Simulation summary

Calculations on Pt5SnSb [P4/mmm] with r²SCAN+SOC yield a volume per atom of 18 A^3/atom.

With GGA-PBEsol, we obtain for Sr2PtH4 [I4/mmm] a volume per atom of 14 A^3/atom.

Calculations on BeMg₃S₂Se₂ [R3m, No. 160] with GGA-PBEsol yield a volume per atom of 22 A^3/atom.

Calculations on Ag₂ZnGeS₄ [I4̄2m, No. 121] with r²SCAN+D3(BJ)-ATM yield a volume per atom of 21 A^3/atom.